DFT results

* TiCrC2 (space group R-3m), (11-20) surface, 5.9 Å film: DFT-LDA (remark: doubtful) electronic density of states near the Fermi level (within about 0.2 eV) 0.576 states/eV per atom